Simulation summary

Sr3Ca4Mg in P4/mmm was studied in r2SCAN, where its plasma energy ħω_p equals 3.35 eV, its Fermi velocity vF (rms) equals 4.01 ×10⁵ m/s, its bulk resistivity × electron mean free path equals 19.2 ×10⁻¹⁶ Ω m², its lowest plasma frequency ωp equals 3.08 eV, its maximum plasma energy ħω_p equals 3.48 eV and its figure of merit ρλ along the optimal transport axis equals 18.4 ×10⁻¹⁶ Ω m².
Within r2SCAN, intermetallic YCu2Sn2 in P21/m, monoclinic is found to have a plasma energy ħω_p of 4.67 eV, a Fermi velocity vF (rms) of 7.63 ×10⁵ m/s, a bulk resistivity × electron mean free path of 17.8 ×10⁻¹⁶ Ω m², a lowest plasma frequency ωp of 4.09 eV, a maximum plasma energy ħω_p of 5.12 eV and a figure of merit ρλ along the optimal transport axis of 15.2 ×10⁻¹⁶ Ω m².
Within r2SCAN, intermetallic PdCuAuIn in F-43m, cubic is found to have a plasma energy ħω_p of 8.56 eV, a Fermi velocity vF (rms) of 12.2 ×10⁵ m/s and a bulk resistivity × electron mean free path of 8.17 ×10⁻¹⁶ Ω m².
CaCo3Ge2 (calcium cobalt germanide) in P6/mmm, hexagonal was studied in r2SCAN, where its plasma energy ħω_p equals 3.15 eV, its Fermi velocity vF (rms) equals 3.65 ×10⁵ m/s, its bulk resistivity × electron mean free path equals 19.4 ×10⁻¹⁶ Ω m², its lowest plasma frequency ωp equals 2.58 eV, its maximum plasma energy ħω_p equals 4.05 eV and its figure of merit ρλ along the optimal transport axis equals 13.2 ×10⁻¹⁶ Ω m².
intermetallic ScPt2In in Cmcm, orthorhombic was studied in r2SCAN, where its plasma energy ħω_p equals 4.92 eV, its Fermi velocity vF (rms) equals 6.34 ×10⁵ m/s, its bulk resistivity × electron mean free path equals 13.5 ×10⁻¹⁶ Ω m², its lowest plasma frequency ωp equals 4.02 eV, its maximum plasma energy ħω_p equals 5.92 eV and its figure of merit ρλ along the optimal transport axis equals 9.16 ×10⁻¹⁶ Ω m².
ordered Pd7Ga0.5Al0.5 in P4/mmm, tetragonal was studied in r2SCAN, where its plasma energy ħω_p equals 4.74 eV, its Fermi velocity vF (rms) equals 3.57 ×10⁵ m/s, its bulk resistivity × electron mean free path equals 9.36 ×10⁻¹⁶ Ω m², its lowest plasma frequency ωp equals 4.39 eV, its maximum plasma energy ħω_p equals 4.90 eV and its figure of merit ρλ along the optimal transport axis equals 8.94 ×10⁻¹⁶ Ω m².
PtB (platinum boride) in P-3m1, trigonal was studied in r2SCAN, where its plasma energy ħω_p equals 3.32 eV, its Fermi velocity vF (rms) equals 7.40 ×10⁵ m/s, its bulk resistivity × electron mean free path equals 35.0 ×10⁻¹⁶ Ω m², its lowest plasma frequency ωp equals 2.03 eV, its maximum plasma energy ħω_p equals 3.80 eV and its figure of merit ρλ along the optimal transport axis equals 26.6 ×10⁻¹⁶ Ω m².
Within r2SCAN, NbB3 (niobium boride) in C2/c, monoclinic is found to have a plasma energy ħω_p of 4.75 eV, a Fermi velocity vF (rms) of 5.85 ×10⁵ m/s, a bulk resistivity × electron mean free path of 13.5 ×10⁻¹⁶ Ω m², a lowest plasma frequency ωp of 4.08 eV, a maximum plasma energy ħω_p of 5.11 eV and a figure of merit ρλ along the optimal transport axis of 11.8 ×10⁻¹⁶ Ω m².
quadruple perovskite TmCu3Mn4O12 in Im-3 was studied in r2SCAN+U, where its plasma energy ħω_p equals 2.04 eV, its Fermi velocity vF (rms) equals 3.33 ×10⁵ m/s, its bulk resistivity × electron mean free path equals 41.7 ×10⁻¹⁶ Ω m² and its transport spin polarization equals 100 %.
Within r2SCAN+rVV10, Y6GeSi2Te3 in C2/m is found to have a plasma energy ħω_p of 1.90 eV, a Fermi velocity vF (rms) of 5.78 ×10⁵ m/s, a bulk resistivity × electron mean free path of 81.4 ×10⁻¹⁶ Ω m², a lowest plasma frequency ωp of 1.76 eV, a maximum plasma energy ħω_p of 2.00 eV and a figure of merit ρλ along the optimal transport axis of 76.4 ×10⁻¹⁶ Ω m².
Y5Ge2Bi2 in Cmce, orthorhombic was studied in r2SCAN+rVV10, where its plasma energy ħω_p equals 1.76 eV, its Fermi velocity vF (rms) equals 2.22 ×10⁵ m/s, its bulk resistivity × electron mean free path equals 37.7 ×10⁻¹⁶ Ω m², its lowest plasma frequency ωp equals 1.27 eV, its maximum plasma energy ħω_p equals 1.98 eV and its figure of merit ρλ along the optimal transport axis equals 30.6 ×10⁻¹⁶ Ω m².
Zr10In3Bi3 in P-62m was studied in r2SCAN, where its plasma energy ħω_p equals 2.29 eV, its Fermi velocity vF (rms) equals 3.01 ×10⁵ m/s, its bulk resistivity × electron mean free path equals 30.5 ×10⁻¹⁶ Ω m², its lowest plasma frequency ωp equals 1.93 eV, its maximum plasma energy ħω_p equals 2.89 eV and its figure of merit ρλ along the optimal transport axis equals 21.6 ×10⁻¹⁶ Ω m².
Within r2SCAN, La2YZrP4 (lanthanum yttrium zirconium phosphide) in P2/m, monoclinic is found to have a plasma energy ħω_p of 3.72 eV, a Fermi velocity vF (rms) of 7.36 ×10⁵ m/s, a bulk resistivity × electron mean free path of 26.4 ×10⁻¹⁶ Ω m², a lowest plasma frequency ωp of 3.64 eV, a maximum plasma energy ħω_p of 3.81 eV and a figure of merit ρλ along the optimal transport axis of 25.5 ×10⁻¹⁶ Ω m².
Within r2SCAN, intermetallic CaYCuGa in F-43m, cubic is found to have a plasma energy ħω_p of 4.78 eV, a Fermi velocity vF (rms) of 5.76 ×10⁵ m/s and a bulk resistivity × electron mean free path of 13.3 ×10⁻¹⁶ Ω m².
Ca2Pd12As7 in P-3 was studied in r2SCAN, where its plasma energy ħω_p equals 2.67 eV, its Fermi velocity vF (rms) equals 2.90 ×10⁵ m/s, its bulk resistivity × electron mean free path equals 21.3 ×10⁻¹⁶ Ω m², its lowest plasma frequency ωp equals 2.36 eV, its maximum plasma energy ħω_p equals 3.20 eV and its figure of merit ρλ along the optimal transport axis equals 15.9 ×10⁻¹⁶ Ω m².
Within r2SCAN, Pt6In2B (platinum indium boride) in Fm-3m, cubic is found to have a plasma energy ħω_p of 3.58 eV, a Fermi velocity vF (rms) of 3.72 ×10⁵ m/s and a bulk resistivity × electron mean free path of 17.5 ×10⁻¹⁶ Ω m².
intermetallic SrAg4Ga2 in P42/mnm, tetragonal was studied in r2SCAN, where its plasma energy ħω_p equals 4.87 eV, its Fermi velocity vF (rms) equals 7.13 ×10⁵ m/s, its bulk resistivity × electron mean free path equals 15.8 ×10⁻¹⁶ Ω m², its lowest plasma frequency ωp equals 4.72 eV, its maximum plasma energy ħω_p equals 5.17 eV and its figure of merit ρλ along the optimal transport axis equals 14.2 ×10⁻¹⁶ Ω m².
Within r2SCAN, La2Ni3RuAs4 (lanthanum nickel ruthenium arsenide) in P-4m2, tetragonal is found to have a plasma energy ħω_p of 3.00 eV, a Fermi velocity vF (rms) of 4.49 ×10⁵ m/s, a bulk resistivity × electron mean free path of 27.9 ×10⁻¹⁶ Ω m², a lowest plasma frequency ωp of 2.55 eV, a maximum plasma energy ħω_p of 3.20 eV and a figure of merit ρλ along the optimal transport axis of 24.2 ×10⁻¹⁶ Ω m².
Within r2SCAN, intermetallic Ru3PtAl4 in Pmmm, orthorhombic is found to have a plasma energy ħω_p of 5.49 eV, a Fermi velocity vF (rms) of 5.52 ×10⁵ m/s, a bulk resistivity × electron mean free path of 11.2 ×10⁻¹⁶ Ω m², a lowest plasma frequency ωp of 5.07 eV, a maximum plasma energy ħω_p of 5.81 eV and a figure of merit ρλ along the optimal transport axis of 9.71 ×10⁻¹⁶ Ω m².
Within r2SCAN+rVV10, MgIn5Se8 in F-43m is found to have a plasma energy ħω_p of 2.76 eV, a Fermi velocity vF (rms) of 6.19 ×10⁵ m/s and a bulk resistivity × electron mean free path of 40.8 ×10⁻¹⁶ Ω m².
Within r2SCAN, CaPt6CuB2 in P6/mmm is found to have a plasma energy ħω_p of 5.87 eV, a Fermi velocity vF (rms) of 8.13 ×10⁵ m/s, a bulk resistivity × electron mean free path of 12.1 ×10⁻¹⁶ Ω m², a lowest plasma frequency ωp of 4.94 eV, a maximum plasma energy ħω_p of 7.38 eV and a figure of merit ρλ along the optimal transport axis of 8.33 ×10⁻¹⁶ Ω m².
Within r2SCAN, intermetallic La2TiPd3Sn4 in P-4m2, tetragonal is found to have a plasma energy ħω_p of 2.86 eV, a Fermi velocity vF (rms) of 4.28 ×10⁵ m/s, a bulk resistivity × electron mean free path of 28.3 ×10⁻¹⁶ Ω m², a lowest plasma frequency ωp of 1.38 eV, a maximum plasma energy ħω_p of 3.36 eV and a figure of merit ρλ along the optimal transport axis of 21.4 ×10⁻¹⁶ Ω m².
Within r2SCAN, intermetallic Mg3AuBi in P21/m, monoclinic is found to have a plasma energy ħω_p of 4.25 eV, a Fermi velocity vF (rms) of 7.23 ×10⁵ m/s, a bulk resistivity × electron mean free path of 20.8 ×10⁻¹⁶ Ω m², a lowest plasma frequency ωp of 3.60 eV, a maximum plasma energy ħω_p of 4.76 eV and a figure of merit ρλ along the optimal transport axis of 16.6 ×10⁻¹⁶ Ω m².
PdIrTe4 (palladium iridium telluride) in P2/m, monoclinic was studied in r2SCAN+rVV10, where its plasma energy ħω_p equals 4.10 eV, its Fermi velocity vF (rms) equals 7.12 ×10⁵ m/s, its bulk resistivity × electron mean free path equals 22.0 ×10⁻¹⁶ Ω m², its lowest plasma frequency ωp equals 3.24 eV, its maximum plasma energy ħω_p equals 4.73 eV and its figure of merit ρλ along the optimal transport axis equals 16.5 ×10⁻¹⁶ Ω m².
Within r2SCAN, SrAu3 in Pnma is found to have a plasma energy ħω_p of 4.09 eV, a Fermi velocity vF (rms) of 7.26 ×10⁵ m/s, a bulk resistivity × electron mean free path of 22.6 ×10⁻¹⁶ Ω m², a lowest plasma frequency ωp of 3.51 eV, a maximum plasma energy ħω_p of 4.93 eV and a figure of merit ρλ along the optimal transport axis of 16.5 ×10⁻¹⁶ Ω m².
CaInBi2 in P4/mmm was studied in r2SCAN+rVV10, where its plasma energy ħω_p equals 6.64 eV, its Fermi velocity vF (rms) equals 11.1 ×10⁵ m/s, its bulk resistivity × electron mean free path equals 13.1 ×10⁻¹⁶ Ω m², its lowest plasma frequency ωp equals 5.05 eV, its maximum plasma energy ħω_p equals 7.31 eV and its figure of merit ρλ along the optimal transport axis equals 11.4 ×10⁻¹⁶ Ω m².
YMg4Au2 in P42/mnm was studied in r2SCAN, where its plasma energy ħω_p equals 4.54 eV, its Fermi velocity vF (rms) equals 5.42 ×10⁵ m/s, its bulk resistivity × electron mean free path equals 14.2 ×10⁻¹⁶ Ω m², its lowest plasma frequency ωp equals 3.93 eV, its maximum plasma energy ħω_p equals 5.56 eV and its figure of merit ρλ along the optimal transport axis equals 10.5 ×10⁻¹⁶ Ω m².
intermetallic La3Pd4Al7 in C2/m, monoclinic was studied in r2SCAN, where its plasma energy ħω_p equals 2.84 eV, its Fermi velocity vF (rms) equals 3.76 ×10⁵ m/s, its bulk resistivity × electron mean free path equals 24.9 ×10⁻¹⁶ Ω m², its lowest plasma frequency ωp equals 1.94 eV, its maximum plasma energy ħω_p equals 3.80 eV and its figure of merit ρλ along the optimal transport axis equals 15.2 ×10⁻¹⁶ Ω m².
Within r2SCAN, Ag3Zn2Al6 in R-3m is found to have a plasma energy ħω_p of 7.14 eV, a Fermi velocity vF (rms) of 10.2 ×10⁵ m/s, a bulk resistivity × electron mean free path of 10.5 ×10⁻¹⁶ Ω m², a lowest plasma frequency ωp of 5.68 eV, a maximum plasma energy ħω_p of 7.77 eV and a figure of merit ρλ along the optimal transport axis of 9.01 ×10⁻¹⁶ Ω m².
Within r2SCAN, Pt2AuAl in P4/mmm is found to have a plasma energy ħω_p of 7.14 eV, a Fermi velocity vF (rms) of 11.3 ×10⁵ m/s, a bulk resistivity × electron mean free path of 11.1 ×10⁻¹⁶ Ω m², a lowest plasma frequency ωp of 6.64 eV, a maximum plasma energy ħω_p of 8.06 eV and a figure of merit ρλ along the optimal transport axis of 8.48 ×10⁻¹⁶ Ω m².
intermetallic VPd5Cu2 in I4/mmm, tetragonal was studied in r2SCAN, where its plasma energy ħω_p equals 3.10 eV, its Fermi velocity vF (rms) equals 2.87 ×10⁵ m/s, its bulk resistivity × electron mean free path equals 16.1 ×10⁻¹⁶ Ω m², its lowest plasma frequency ωp equals 2.85 eV, its maximum plasma energy ħω_p equals 3.21 eV and its figure of merit ρλ along the optimal transport axis equals 14.6 ×10⁻¹⁶ Ω m².
intermetallic Au6Zn8In in R-3, rhombohedral was studied in r2SCAN, where its plasma energy ħω_p equals 6.25 eV, its Fermi velocity vF (rms) equals 9.71 ×10⁵ m/s, its bulk resistivity × electron mean free path equals 13.2 ×10⁻¹⁶ Ω m², its lowest plasma frequency ωp equals 6.07 eV, its maximum plasma energy ħω_p equals 6.33 eV and its figure of merit ρλ along the optimal transport axis equals 12.7 ×10⁻¹⁶ Ω m².